Relaxed structures from a DFT study of interstitial H near the interface of amorphous Al2O3 on monolayer MoS2

They can include metastable forms and reference structures, such as a clean host or a free molecule. Learned potentials proposed many of the starting structures, and made any amorphous part.

A periodic cell (Al60H9Mo16O94S32, net moment 1 μB), relaxed in r2SCAN+rVV10:
211
Lattice="12.6898 0 0 0 10.9897 0 0 0 19.6064" pbc="T T T"
H 7.451 6.723 0.775
S 6.348 7.397 1.173
S 3.466 1.739 1.5
S 6.641 1.741 1.486
S 9.823 1.739 1.507
S 1.857 4.474 1.527
S 5.044 4.452 1.467
S 8.233 4.484 1.51
S 11.406 4.481 1.517
S 0.288 7.228 1.489
S 3.416 7.221 1.47
S 9.805 7.229 1.515
S 1.897 9.972 1.516
S 5.033 10.021 1.473
S 8.251 9.994 1.468
S 11.38 9.979 1.513
S 0.273 1.752 1.575
Mo 5.056 0.827 3.049
Mo 8.222 0.818 3.042
Mo 6.637 3.567 3.046
Mo 5.04 6.299 2.983
Mo 3.487 9.045 3.04
Mo 6.647 9.078 2.986
Mo 1.891 0.824 3.065
Mo 11.392 0.809 3.081
Mo 0.29 3.581 3.107
Mo 3.467 3.568 3.056
Mo 9.816 3.567 3.07
Mo 1.875 6.316 3.055
Mo 8.273 6.28 3.123
Mo 11.407 6.321 3.06
Mo 0.284 9.055 3.05
Mo 9.805 9.068 3.06
S 6.633 7.231 4.533
S 0.299 1.729 4.644
S 3.483 1.733 4.609
S 6.64 1.737 4.607
S 9.8 1.73 4.615
S 1.897 4.498 4.636
S 5.06 4.499 4.591
S 8.226 4.452 4.646
S 11.387 4.512 4.624
S 0.303 7.234 4.619
S 3.495 7.213 4.592
S 9.839 7.243 4.638
S 1.888 9.952 4.572
S 5.079 9.966 4.589
S 8.206 9.971 4.594
S 11.396 9.966 4.625
H 1.999 10.61 6.583
H 8.415 6.895 6.758
H 9.108 1.945 7.058
H 3.253 2.313 7.307
O 11.432 3.499 7.323
O 2.281 2.619 7.354
O 2.333 10.884 7.452
O 11.692 6.572 7.69
O 8.564 6.862 7.715
O 10.59 9.136 7.656
O 12.397 0.625 7.829
O 4.755 2.02 7.777
O 9.508 1.627 7.873
O 0.799 8.884 7.858
O 6.679 4.54 8.007
O 3.892 4.77 8.11
Al 12.045 4.883 8.112
O 1.114 5.33 8.06
Al 1.39 1.291 8.225
Al 11.305 2.019 8.176
Al 10.271 7.541 8.187
Al 12.041 9.858 8.219
Al 0.818 7.132 8.299
O 2.774 7.556 8.318
Al 5.287 3.587 8.403
O 4.592 9.871 8.443
Al 2.234 4.038 8.476
Al 2.572 9.36 8.471
Al 7.165 6.054 8.609
O 5.66 7.117 8.592
Al 5.199 0.593 8.695
Al 4.001 6.396 8.77
O 6.871 1.056 9.122
O 0.539 2.747 9.207
Al 8.588 1.387 9.396
Al 5.576 8.709 9.383
O 2.408 1.088 9.666
O 11.614 4.827 9.85
O 10.923 1.919 9.94
O 10.148 7.22 9.897
O 0.289 7.302 10.006
O 12.064 9.888 10.005
O 9.41 0.029 10.17
O 5.298 3.374 10.2
O 2.665 3.744 10.164
O 2.214 9.635 10.241
O 7.647 6.174 10.313
O 6.943 9.328 10.253
O 4.906 0.531 10.509
O 3.747 6.146 10.53
O 8.063 2.557 10.639
Al 1.654 2.363 10.653
Al 11.823 3.275 10.677
Al 11.266 0.275 10.815
Al 11.576 6.401 10.751
Al 6.245 1.909 10.866
O 4.706 8.548 10.909
Al 0.628 8.842 10.909
Al 3.176 0.129 10.959
Al 4.035 4.434 11.116
Al 8.284 10.091 11.096
Al 8.979 7.138 11.317
O 0.21 0.898 11.393
Al 3.472 7.539 11.648
O 0.534 3.23 11.84
Al 6.882 5.597 11.786
Al 5.682 9.93 11.766
O 9.217 8.824 11.855
O 7.106 0.161 12.009
O 10.602 3.528 12.03
O 2.659 1.656 12.149
Al 8.886 3.113 12.065
O 10.286 6.223 12.102
O 1.813 7.923 12.146
O 5.363 4.952 12.296
O 12.617 5.696 12.253
O 12.103 8.415 12.322
O 3.961 10.336 12.436
O 10.688 10.827 12.506
O 5.916 2.269 12.634
O 2.918 4.373 12.648
O 7.755 4.306 12.687
O 7.784 6.788 12.739
Al 0.801 1.527 12.919
Al 10.601 9.109 13.032
Al 1.049 4.423 13.097
Al 10.993 4.935 13.095
Al 0.51 7.164 13.138
O 8.869 1.798 13.21
O 6.259 9.008 13.21
O 4.06 7.117 13.332
Al 7.131 1.237 13.63
Al 3.255 2.695 13.625
Al 10.367 1.047 13.716
Al 6.133 3.809 13.697
O 1.465 0.021 13.804
Al 3.202 10.81 13.89
Al 3.432 5.584 14.029
O 12.051 1.543 14.091
O 1.525 2.848 14.143
Al 8.16 5.725 14.105
O 1.603 5.87 14.155
Al 4.964 8.376 14.189
O 12.23 4.342 14.312
O 9.689 4.798 14.316
O 4.383 3.876 14.497
O 9.52 8.645 14.479
O 3.791 1.283 14.676
O 12.144 7.149 14.674
O 6.925 2.611 14.834
O 6.608 5.248 14.812
Al 7.541 9.132 14.773
O 6.999 10.896 14.819
O 11.765 9.749 14.928
O 3.711 9.481 14.953
Al 0.311 10.947 15.114
O 9.825 0.428 15.224
Al 12.646 2.829 15.39
O 6.081 8.226 15.524
Al 0.114 5.64 15.668
O 8.518 6.57 15.719
O 3.698 5.864 15.828
Al 10.185 7.128 15.762
Al 9.968 4.344 16.04
Al 12.593 8.375 16.003
Al 10.088 9.797 16.039
O 10.859 2.815 16.235
O 1.2 9.629 16.233
O 0.562 1.294 16.265
Al 4.473 4.325 16.264
Al 4.136 1.428 16.427
O 11.065 5.67 16.405
O 8.302 9.615 16.445
O 0.733 4.114 16.485
Al 2.938 9.519 16.534
Al 7.078 2.751 16.6
Al 7.158 5.508 16.594
O 1.024 7.001 16.629
Al 7.125 0.016 16.661
Al 9.905 1.395 16.691
O 3.409 3.003 16.836
O 8.396 4.13 16.788
O 10.951 8.344 16.784
O 5.792 1.313 16.9
O 5.966 4.092 17.062
Al 2.695 6.611 17.128
O 3.066 0.193 17.229
O 8.216 1.438 17.156
Al 5.637 8.071 17.219
O 3.702 8.132 17.347
O 10.623 10.986 17.492
Al 2.021 3.814 17.631
Al 1.409 0.776 17.693
O 6.417 6.65 17.706
O 6.01 9.784 17.714
H 11.403 10.867 18.068
O 2.685 5.279 18.218
H 5.492 10.222 18.399
O 1.562 2.354 18.569
O 0.362 10.841 18.703
H 0.543 9.949 19
H 1.005 2.368 19.371

A periodic cell (Al60H9Mo16O94S32, net moment 1 μB), relaxed in r2SCAN+rVV10:
211
Lattice="12.6898 0 0 0 10.9897 0 0 0 19.6064" pbc="T T T"
H 8.25 5.414 0.903
S 8.28 4.082 1.158
S 6.672 1.623 1.483
S 9.898 1.624 1.489
S 3.529 1.667 1.506
S 1.933 4.423 1.526
S 5.086 4.433 1.478
S 11.492 4.435 1.472
S 0.365 7.176 1.49
S 3.537 7.168 1.506
S 6.702 7.179 1.54
S 9.86 7.187 1.527
S 1.966 9.905 1.532
S 5.116 9.903 1.522
S 8.284 9.904 1.524
S 11.438 9.909 1.528
S 0.339 1.683 1.575
Mo 6.686 3.497 2.991
Mo 9.885 3.51 2.985
Mo 11.464 6.258 3.041
Mo 11.456 0.748 3.084
Mo 1.95 0.763 3.072
Mo 5.108 0.752 3.068
Mo 8.282 0.76 3.052
Mo 0.349 3.525 3.088
Mo 3.529 3.504 3.06
Mo 5.113 6.242 3.066
Mo 1.946 6.26 3.06
Mo 8.286 6.317 3.147
Mo 0.345 8.996 3.061
Mo 3.544 8.985 3.081
Mo 6.698 9.011 3.095
Mo 9.875 9.015 3.097
S 8.285 4.413 4.541
S 0.356 1.684 4.641
S 3.535 1.677 4.62
S 6.702 1.702 4.6
S 9.862 1.715 4.592
S 1.949 4.436 4.63
S 5.134 4.402 4.601
S 11.425 4.444 4.582
S 0.356 7.163 4.614
S 3.531 7.15 4.633
S 1.934 9.898 4.592
S 5.111 9.929 4.647
S 8.286 9.942 4.645
S 11.469 9.92 4.646
S 6.674 7.185 4.669
S 9.908 7.188 4.653
H 1.976 10.632 6.582
H 8.364 6.967 6.763
H 9.076 2.002 7.061
H 3.233 2.332 7.304
O 11.41 3.521 7.318
O 2.261 2.639 7.351
O 2.307 10.907 7.451
O 11.672 6.593 7.686
O 8.539 6.894 7.712
O 10.568 9.157 7.651
O 12.371 0.648 7.825
O 4.735 2.042 7.773
O 9.48 1.656 7.864
O 0.776 8.905 7.853
O 6.662 4.562 8.002
O 3.873 4.792 8.103
Al 12.026 4.904 8.109
O 1.095 5.35 8.053
Al 1.365 1.314 8.223
Al 11.278 2.041 8.169
Al 10.25 7.561 8.182
Al 12.019 9.88 8.214
Al 0.797 7.153 8.293
O 2.752 7.578 8.313
Al 5.269 3.609 8.398
O 4.569 9.894 8.438
Al 2.217 4.061 8.469
Al 2.549 9.382 8.467
Al 7.144 6.078 8.604
O 5.638 7.139 8.586
Al 5.178 0.615 8.691
Al 3.98 6.418 8.764
O 6.85 1.079 9.119
O 0.518 2.768 9.204
Al 8.566 1.411 9.392
Al 5.553 8.731 9.377
O 2.385 1.11 9.662
O 11.595 4.846 9.846
O 10.899 1.94 9.932
O 10.128 7.237 9.892
O 0.268 7.323 10.001
O 12.042 9.909 10.001
O 9.388 0.05 10.162
O 5.278 3.396 10.195
O 2.647 3.768 10.158
O 6.92 9.351 10.245
O 2.191 9.657 10.236
O 7.625 6.196 10.308
O 4.884 0.552 10.505
O 3.726 6.168 10.525
Al 1.636 2.388 10.649
O 8.043 2.58 10.635
Al 11.804 3.293 10.671
Al 11.556 6.42 10.747
Al 11.243 0.296 10.809
Al 6.225 1.931 10.862
O 4.683 8.571 10.902
Al 0.606 8.862 10.904
Al 3.154 0.151 10.954
Al 4.016 4.457 11.111
Al 8.261 10.112 11.088
Al 8.958 7.157 11.311
O 0.185 0.921 11.39
Al 3.45 7.561 11.642
O 0.515 3.252 11.836
Al 6.862 5.618 11.782
O 9.195 8.845 11.846
Al 5.66 9.954 11.758
O 7.085 0.185 12.001
O 10.583 3.548 12.025
O 2.637 1.678 12.144
Al 8.867 3.134 12.061
O 10.265 6.244 12.098
O 1.791 7.944 12.142
O 12.597 5.716 12.249
O 5.343 4.974 12.292
O 12.081 8.435 12.316
O 3.939 10.357 12.43
O 10.665 10.847 12.5
O 5.896 2.291 12.63
O 2.898 4.394 12.643
O 7.735 4.327 12.683
O 7.764 6.809 12.735
Al 0.78 1.548 12.914
Al 10.577 9.129 13.022
Al 1.029 4.444 13.093
Al 10.973 4.955 13.091
Al 0.489 7.185 13.134
O 8.85 1.819 13.205
O 6.239 9.032 13.2
O 4.04 7.139 13.326
Al 7.112 1.259 13.625
Al 3.236 2.716 13.621
Al 10.348 1.067 13.713
Al 6.114 3.83 13.693
O 1.444 0.043 13.8
Al 3.181 10.832 13.885
Al 3.412 5.605 14.024
O 12.031 1.563 14.089
O 1.505 2.869 14.139
Al 8.14 5.746 14.101
O 1.583 5.892 14.151
Al 4.945 8.399 14.181
O 12.21 4.362 14.308
O 9.669 4.818 14.312
O 4.364 3.897 14.492
O 9.5 8.668 14.471
O 3.772 1.305 14.669
O 12.123 7.17 14.67
O 6.908 2.633 14.829
O 6.588 5.269 14.808
Al 7.523 9.154 14.766
O 6.981 10.918 14.812
O 3.691 9.501 14.946
O 11.747 9.77 14.926
Al 0.291 10.97 15.111
O 9.808 0.45 15.222
Al 12.626 2.849 15.388
O 6.063 8.25 15.515
Al 0.094 5.661 15.665
O 8.499 6.592 15.714
O 3.677 5.885 15.822
Al 10.167 7.147 15.758
Al 9.948 4.364 16.036
Al 12.574 8.396 15.998
Al 10.07 9.817 16.032
O 10.839 2.836 16.233
O 1.181 9.651 16.232
O 0.542 1.314 16.265
Al 4.455 4.347 16.259
Al 4.119 1.45 16.421
O 11.045 5.69 16.403
O 8.284 9.637 16.438
O 0.713 4.134 16.482
Al 2.92 9.539 16.528
Al 7.061 2.771 16.595
Al 7.134 5.531 16.59
O 1.004 7.022 16.624
Al 7.107 0.036 16.655
Al 9.888 1.415 16.689
O 3.391 3.025 16.829
O 8.377 4.154 16.789
O 10.931 8.364 16.779
O 5.775 1.333 16.894
O 5.947 4.109 17.057
Al 2.676 6.632 17.123
O 3.051 0.213 17.22
O 8.199 1.458 17.152
Al 5.618 8.091 17.209
O 3.681 8.154 17.341
O 10.611 0.017 17.488
Al 2.003 3.834 17.626
Al 1.394 0.791 17.689
O 6.381 6.666 17.695
O 5.99 9.804 17.705
H 11.382 10.883 18.073
O 2.663 5.3 18.213
H 5.472 10.245 18.389
O 1.552 2.371 18.563
O 0.371 10.848 18.718
H 0.547 9.944 18.98
H 1.02 2.378 19.381

A periodic cell (Al60H9Mo16O94S32, charge +1), relaxed in r2SCAN+rVV10:
211
Lattice="12.6898 0 0 0 10.9897 0 0 0 19.6064" pbc="T T T"
H 7.761 6.509 1.085
S 6.559 7.212 1.359
S 3.549 1.624 1.511
S 6.721 1.627 1.499
S 9.909 1.62 1.508
S 5.12 4.343 1.484
S 8.317 4.323 1.478
S 1.952 4.36 1.535
S 11.505 4.361 1.496
S 0.391 7.116 1.483
S 3.525 7.107 1.489
S 9.937 7.149 1.476
S 1.987 9.858 1.517
S 5.127 9.896 1.498
S 8.328 9.892 1.483
S 11.47 9.875 1.513
S 0.362 1.634 1.584
Mo 5.125 6.175 3.028
Mo 8.312 6.204 3
Mo 11.491 6.204 3.035
Mo 0.37 8.941 3.047
Mo 6.742 8.976 3.028
Mo 1.975 0.706 3.075
Mo 5.139 0.717 3.066
Mo 8.31 0.715 3.057
Mo 11.476 0.701 3.087
Mo 0.375 3.47 3.108
Mo 3.551 3.451 3.074
Mo 6.721 3.46 3.053
Mo 9.908 3.464 3.052
Mo 1.964 6.201 3.06
Mo 3.573 8.931 3.06
Mo 9.892 8.96 3.06
S 3.56 1.617 4.628
S 6.727 1.635 4.623
S 9.89 1.64 4.622
S 1.974 4.387 4.646
S 5.143 4.375 4.62
S 8.315 4.4 4.594
S 11.467 4.407 4.616
S 0.373 7.116 4.612
S 3.567 7.099 4.616
S 6.729 7.118 4.553
S 9.883 7.106 4.583
S 1.964 9.831 4.582
S 5.158 9.863 4.614
S 8.305 9.87 4.618
S 11.483 9.851 4.629
S 0.381 1.619 4.652
H 1.914 10.591 6.593
H 8.344 6.993 6.773
H 9.161 2.269 7.191
H 3.259 2.338 7.299
O 2.281 2.639 7.323
O 11.392 3.545 7.318
O 2.314 10.897 7.419
O 10.567 9.164 7.628
O 11.661 6.607 7.677
O 8.53 6.906 7.718
O 12.382 0.651 7.817
O 4.742 2.044 7.757
O 0.774 8.914 7.84
O 9.516 1.725 7.901
O 6.658 4.567 7.994
O 1.088 5.358 8.043
O 3.864 4.791 8.101
Al 12.017 4.924 8.113
Al 1.387 1.309 8.195
Al 11.352 2.08 8.228
Al 10.244 7.577 8.188
Al 12.015 9.889 8.21
Al 0.799 7.164 8.293
O 2.75 7.582 8.299
Al 5.263 3.612 8.4
O 4.567 9.898 8.434
Al 2.2 4.054 8.462
Al 2.558 9.386 8.466
Al 7.136 6.08 8.614
O 5.631 7.141 8.584
Al 5.178 0.622 8.694
Al 3.97 6.418 8.766
O 6.847 1.094 9.119
O 0.514 2.763 9.145
Al 8.561 1.432 9.394
Al 5.551 8.734 9.379
O 2.391 1.113 9.643
O 11.585 4.871 9.851
O 10.118 7.258 9.895
O 10.94 1.958 9.987
O 0.265 7.336 9.996
O 12.036 9.914 9.994
O 9.392 0.074 10.156
O 5.26 3.396 10.192
O 2.616 3.762 10.155
O 6.918 9.362 10.241
O 2.193 9.661 10.229
O 7.617 6.202 10.316
O 4.88 0.556 10.504
O 3.709 6.17 10.522
Al 1.599 2.371 10.633
O 8.035 2.597 10.642
Al 11.754 3.352 10.726
Al 11.263 0.305 10.819
Al 11.548 6.453 10.757
Al 6.217 1.937 10.867
O 4.683 8.57 10.904
Al 0.607 8.875 10.902
Al 3.147 0.161 10.954
Al 3.992 4.456 11.106
Al 8.258 10.134 11.078
Al 8.943 7.177 11.317
O 0.233 0.893 11.387
Al 3.445 7.565 11.643
O 0.489 3.249 11.829
Al 6.846 5.634 11.79
O 9.183 8.866 11.847
Al 5.655 9.961 11.759
O 7.078 0.199 11.998
O 2.632 1.685 12.14
Al 8.841 3.151 12.078
O 10.548 3.593 12.054
O 10.258 6.282 12.109
O 1.786 7.954 12.141
O 12.585 5.724 12.249
O 5.327 4.978 12.286
O 12.073 8.44 12.308
O 3.932 10.362 12.429
O 10.672 10.857 12.502
O 5.889 2.301 12.634
O 2.881 4.401 12.64
O 7.718 4.346 12.703
O 7.747 6.827 12.742
Al 0.787 1.543 12.918
Al 10.569 9.134 13.017
Al 1.015 4.447 13.089
Al 10.956 4.997 13.112
Al 0.485 7.194 13.133
O 8.841 1.829 13.214
O 6.23 9.046 13.207
O 4.031 7.143 13.329
Al 7.101 1.27 13.629
Al 3.228 2.724 13.613
Al 10.341 1.073 13.714
Al 6.102 3.843 13.694
O 1.444 0.047 13.819
Al 3.181 10.838 13.887
Al 3.397 5.612 14.026
O 12.027 1.567 14.086
O 1.495 2.876 14.134
Al 8.116 5.772 14.117
O 1.571 5.898 14.151
Al 4.935 8.404 14.181
O 12.197 4.374 14.31
O 9.655 4.864 14.331
O 4.353 3.908 14.486
O 9.495 8.677 14.474
O 3.77 1.316 14.667
O 12.114 7.178 14.668
O 6.894 2.647 14.836
O 6.566 5.285 14.826
Al 7.513 9.164 14.766
O 6.974 10.93 14.816
O 11.745 9.776 14.93
O 3.678 9.504 14.95
Al 0.276 10.988 15.114
O 9.806 0.456 15.226
Al 12.617 2.862 15.384
O 6.054 8.251 15.516
Al 0.087 5.673 15.664
O 8.477 6.618 15.735
O 3.662 5.886 15.834
Al 10.152 7.157 15.765
Al 9.941 4.381 16.047
Al 12.564 8.407 15.995
Al 10.061 9.824 16.032
O 10.83 2.85 16.23
Al 4.463 4.355 16.246
O 0.528 1.329 16.27
O 1.16 9.676 16.275
Al 4.116 1.465 16.416
O 11.04 5.706 16.415
O 8.276 9.648 16.444
O 0.708 4.145 16.479
Al 2.907 9.547 16.53
Al 7.055 2.789 16.6
Al 7.127 5.552 16.61
O 0.998 7.039 16.621
Al 7.104 0.051 16.655
Al 9.881 1.43 16.686
O 3.393 3.043 16.832
O 8.37 4.171 16.8
O 10.923 8.376 16.785
O 5.768 1.346 16.904
O 5.941 4.128 17.075
Al 2.664 6.639 17.131
O 3.054 0.224 17.22
O 8.194 1.474 17.157
Al 5.607 8.107 17.207
O 3.673 8.165 17.351
O 10.602 0.037 17.5
Al 1.999 3.847 17.619
Al 1.391 0.793 17.681
O 6.381 6.694 17.729
O 5.985 9.82 17.712
H 11.37 10.925 18.088
O 2.624 5.319 18.241
H 5.392 10.298 18.302
O 1.553 2.377 18.563
H 0.475 9.9 18.78
O 0.415 10.858 18.774
H 0.988 2.4 19.353

A periodic cell (Al60H9Mo16O94S32, charge +1), relaxed in r2SCAN+rVV10:
211
Lattice="12.6898 0 0 0 10.9897 0 0 0 19.6064" pbc="T T T"
H 8.229 5.625 1.114
S 8.271 4.214 1.351
S 3.518 1.636 1.51
S 6.669 1.618 1.49
S 9.885 1.619 1.494
S 1.927 4.383 1.534
S 5.072 4.388 1.485
S 11.489 4.39 1.479
S 0.365 7.135 1.484
S 3.519 7.13 1.503
S 6.645 7.17 1.487
S 9.899 7.177 1.476
S 1.958 9.871 1.523
S 5.097 9.883 1.51
S 8.277 9.897 1.491
S 11.442 9.891 1.509
S 0.335 1.65 1.576
Mo 6.667 3.472 3.027
Mo 9.889 3.485 3.019
Mo 8.278 6.224 3.002
Mo 11.456 6.223 3.033
Mo 0.337 8.96 3.049
Mo 1.942 0.724 3.074
Mo 5.103 0.722 3.067
Mo 8.275 0.735 3.05
Mo 11.447 0.718 3.079
Mo 0.344 3.489 3.099
Mo 3.518 3.468 3.073
Mo 1.938 6.22 3.064
Mo 5.105 6.209 3.058
Mo 3.535 8.949 3.075
Mo 6.698 8.98 3.057
Mo 9.862 8.984 3.057
S 0.347 1.641 4.646
S 3.527 1.632 4.627
S 6.692 1.658 4.612
S 9.859 1.669 4.604
S 1.94 4.401 4.644
S 5.117 4.378 4.62
S 8.279 4.395 4.554
S 11.427 4.419 4.603
S 0.34 7.133 4.611
S 3.528 7.118 4.632
S 6.716 7.128 4.594
S 9.851 7.132 4.581
S 1.923 9.854 4.588
S 5.117 9.882 4.631
S 8.281 9.898 4.62
S 11.449 9.874 4.628
H 1.926 10.586 6.595
H 8.355 6.989 6.775
H 9.173 2.261 7.187
H 3.269 2.335 7.298
O 2.291 2.635 7.323
O 11.408 3.541 7.313
O 2.327 10.893 7.421
O 10.579 9.16 7.628
O 11.671 6.603 7.677
O 8.542 6.901 7.72
O 12.395 0.646 7.816
O 4.752 2.039 7.756
O 0.786 8.909 7.84
O 9.529 1.721 7.899
O 6.668 4.563 7.993
O 1.099 5.355 8.043
O 3.874 4.787 8.101
Al 12.028 4.92 8.113
Al 1.399 1.305 8.195
Al 11.366 2.078 8.227
Al 10.255 7.573 8.19
Al 12.027 9.884 8.211
Al 0.811 7.16 8.294
O 2.761 7.578 8.301
Al 5.274 3.608 8.399
O 4.578 9.893 8.435
Al 2.21 4.05 8.462
Al 2.57 9.382 8.467
Al 7.147 6.076 8.614
O 5.641 7.136 8.585
Al 5.19 0.617 8.693
Al 3.981 6.414 8.767
O 6.859 1.089 9.116
O 0.525 2.758 9.144
Al 8.573 1.427 9.392
Al 5.562 8.729 9.38
O 2.402 1.11 9.644
O 11.595 4.866 9.849
O 10.129 7.254 9.896
O 10.951 1.954 9.985
O 0.275 7.332 9.996
O 12.047 9.91 9.994
O 9.403 0.069 10.155
O 5.271 3.391 10.191
O 2.626 3.758 10.155
O 6.929 9.357 10.242
O 2.204 9.657 10.23
O 7.628 6.197 10.316
O 4.891 0.553 10.503
O 3.72 6.165 10.523
Al 1.609 2.366 10.634
O 8.046 2.592 10.64
Al 11.764 3.347 10.725
Al 11.273 0.301 10.818
Al 11.559 6.448 10.757
Al 6.228 1.932 10.866
O 4.694 8.565 10.905
Al 0.618 8.871 10.903
Al 3.159 0.157 10.954
Al 4.003 4.451 11.106
Al 8.27 10.13 11.078
Al 8.953 7.173 11.317
O 0.243 0.89 11.386
Al 3.456 7.559 11.645
O 0.5 3.245 11.829
Al 6.856 5.629 11.789
O 9.194 8.861 11.848
Al 5.667 9.956 11.761
O 7.089 0.193 11.998
O 2.642 1.681 12.14
Al 8.852 3.146 12.076
O 10.558 3.588 12.053
O 10.268 6.276 12.109
O 1.796 7.949 12.141
O 12.595 5.72 12.249
O 5.338 4.973 12.285
O 12.084 8.435 12.308
O 3.944 10.359 12.43
O 10.683 10.852 12.501
O 5.901 2.296 12.633
O 2.891 4.397 12.641
O 7.729 4.341 12.701
O 7.757 6.822 12.741
Al 0.797 1.539 12.918
Al 10.58 9.129 13.018
Al 1.025 4.443 13.088
Al 10.966 4.992 13.112
Al 0.495 7.189 13.133
O 8.852 1.823 13.212
O 6.24 9.04 13.209
O 4.042 7.137 13.331
Al 7.112 1.264 13.628
Al 3.237 2.719 13.613
Al 10.351 1.068 13.713
Al 6.112 3.837 13.693
O 1.454 0.043 13.818
Al 3.19 10.834 13.887
Al 3.407 5.607 14.027
O 12.037 1.563 14.085
O 1.504 2.871 14.134
Al 8.127 5.766 14.116
O 1.58 5.893 14.151
Al 4.945 8.399 14.184
O 12.206 4.37 14.309
O 9.664 4.856 14.33
O 4.364 3.902 14.486
O 9.505 8.671 14.475
O 3.779 1.311 14.668
O 12.124 7.174 14.668
O 6.907 2.641 14.834
O 6.577 5.279 14.824
Al 7.521 9.159 14.767
O 6.984 10.925 14.816
O 11.755 9.772 14.929
O 3.686 9.499 14.95
Al 0.287 10.982 15.114
O 9.816 0.451 15.225
Al 12.626 2.858 15.383
O 6.063 8.249 15.519
Al 0.097 5.668 15.664
O 8.487 6.611 15.733
O 3.67 5.879 15.835
Al 10.162 7.154 15.765
Al 9.95 4.377 16.046
Al 12.573 8.402 15.995
Al 10.071 9.819 16.031
O 10.839 2.846 16.23
Al 4.473 4.349 16.247
O 0.537 1.325 16.269
O 1.169 9.671 16.275
Al 4.125 1.459 16.417
O 11.049 5.701 16.414
O 8.286 9.644 16.444
O 0.716 4.141 16.479
Al 2.917 9.542 16.531
Al 7.064 2.782 16.598
Al 7.135 5.545 16.607
O 1.008 7.034 16.622
Al 7.112 0.045 16.656
Al 9.889 1.425 16.684
O 3.402 3.037 16.833
O 8.38 4.166 16.805
O 10.933 8.372 16.785
O 5.778 1.34 16.903
O 5.951 4.119 17.074
Al 2.674 6.634 17.133
O 3.062 0.22 17.221
O 8.203 1.469 17.158
Al 5.617 8.101 17.212
O 3.681 8.16 17.352
O 10.61 0.033 17.5
Al 2.008 3.842 17.618
Al 1.399 0.789 17.681
O 6.383 6.681 17.722
O 5.995 9.815 17.713
H 11.382 10.921 18.083
O 2.632 5.314 18.242
H 5.408 10.289 18.313
O 1.56 2.373 18.563
H 0.481 9.9 18.784
O 0.416 10.857 18.771
H 0.988 2.397 19.348
